| formula | system | method | remark | nearest-neighbour Zn–Ir spacing (minimum) [Å] | minimum Zn-Zn distance [Å] | Q_Bader of solute Zn [e] | segregation-induced normal expansion of the grain boundary, relative to the undecorated boundary [Å] |
|---|---|---|---|---|---|---|---|
| Zn-decorated Σ9 (114)[1-10] symmetric tilt grain boundary in fcc Ir | substituting for Ir, 3.19 solute atoms per nm² | r2SCAN | a lower structure may exist | 2.54 | 2.72 | 0.58 | -0.07 |